Calculated properties

compound & space group & system & functional & average Mössbauer isomer shift (IS) referenced to InSb [mm/s] \\
\hline
rhombohedral V₆FeSb₃O₂₄ & R3, #146 & 121Sb Mössbauer spectrum & DFT (r2SCAN) & 9.12 \\
Ca8Bi3Sb3 & C2 & 121Sb Mössbauer spectrum & r2SCAN+rVV10 & 1.11 \\
monoclinic Pd₇La₃Sb₄ & C2/m, #12 & 121Sb Mössbauer spectrum & DFT (r2SCAN) & 1.62 \\
monoclinic Cs₅Sb₈ & P2₁/c, #14 & 121Sb Mössbauer spectrum & r2SCAN+rVV10 & -1.00 \\
monoclinic La₄Sb₂AsSe & P2/m, #10 & 121Sb Mössbauer spectrum & r2SCAN+rVV10 & 1.11 \\
monoclinic Rb₂Sb₄O₁₁ & C2/m, #12 & 121Sb Mössbauer spectrum & DFT (r2SCAN) & 8.08 \\
La2Rh4CuSb3 & P-4m2 & 121Sb Mössbauer spectrum & DFT (r2SCAN) & 2.08 \\
monoclinic ScLa₃Sb₄ & P2/c, #13 & 121Sb Mössbauer spectrum & r2SCAN+rVV10 & 1.04 \\
Ca2IrPd3Sb4 & P-4m2 & 121Sb Mössbauer spectrum & DFT (r2SCAN) & 0.53 \\
monoclinic Fe₅Li₄Sb₃O₁₆ & Cm, #8 & 121Sb Mössbauer spectrum & DFT (r2SCAN) & 6.87 \\
Ba2Rh4InSb3 & P-4m2 & 121Sb Mössbauer spectrum & DFT (r2SCAN) & 1.39 \\
orthorhombic Sc₇C₂Sb₃ & Cmmm, #65 & 121Sb Mössbauer spectrum & DFT (r2SCAN) & 1.52 \\
orthorhombic AlCa₃Sb₃ & Pnma, #62 & 121Sb Mössbauer spectrum & r2SCAN+rVV10 & 1.23 \\
tetragonal Ni₂LaSb₂ & P4/nmm, #129 & 121Sb Mössbauer spectrum & DFT (r2SCAN) & 1.24 \\
monoclinic CsSb₂ & C2/m, #12 & 121Sb Mössbauer spectrum & r2SCAN+rVV10 & -1.65 \\
orthorhombic RbSb₂C₂O₄F₅ & P2₁2₁2₁, #19 & 121Sb Mössbauer spectrum & DFT (r2SCAN) & -6.65 \\
tetragonal Ag₃La₄Sb₈ & I4̄2m, #121 & 121Sb Mössbauer spectrum & r2SCAN+rVV10 & -0.27 \\
tetragonal InPt₄Ca₂Sb₃ & P4̄m2, #115 & 121Sb Mössbauer spectrum & DFT (r2SCAN) & 1.68 \\
tetragonal Ag₃PdBa₂Sb₄ & P4̄m2, #115 & 121Sb Mössbauer spectrum & r2SCAN+rVV10 & -0.33 \\
tetragonal La₂Ca₄Sb₃O₂ & I4/mmm, #139 & 121Sb Mössbauer spectrum & r2SCAN+rVV10 & 1.71 \\
orthorhombic ZnCa₁₁Sb₉ & Iba2, #45 & 121Sb Mössbauer spectrum & r2SCAN+rVV10 & 0.91 \\
tetragonal CuU₂Sb₄ & P4̄m2, #115 & 121Sb Mössbauer spectrum & DFT (r2SCAN) & 0.19 \\
tetragonal ZnPd₄Ba₂Sb₃ & P4̄m2, #115 & 121Sb Mössbauer spectrum & DFT (r2SCAN) & 1.03 \\
monoclinic Y₄Sb₂AsS & P2/m, #10 & 121Sb Mössbauer spectrum & r2SCAN+rVV10 & 1.58 \\
CaSb4Te7 & P-3m1 & 121Sb Mössbauer spectrum & r2SCAN+rVV10 & -6.42 \\
stibiopalladinite (Pd₅Sb₂) & - & 121Sb Mössbauer spectrum & DFT (r2SCAN) & 1.57 \\
orthorhombic SnAu₄Sb₃ & Imm2, #44 & 121Sb Mössbauer spectrum & DFT (r2SCAN) & -2.94 \\
orthorhombic PdLaSb₃ & Pbcm, #57 & 121Sb Mössbauer spectrum & r2SCAN+rVV10 & -0.83 \\
tetragonal AuIr₄La₂Sb₃ & P4̄m2, #115 & 121Sb Mössbauer spectrum & DFT (r2SCAN) & 2.38 \\
Sb2(SO4)3 & R-3 & 121Sb Mössbauer spectrum & DFT (r2SCAN) & -8.97 \\
orthorhombic CrYSb₃ & Pbcm, #57 & 121Sb Mössbauer spectrum & DFT (r2SCAN) & -0.29 \\
monoclinic Au₂MgCaSb₂ & Pm, #6 & 121Sb Mössbauer spectrum & DFT (r2SCAN) & 0.42 \\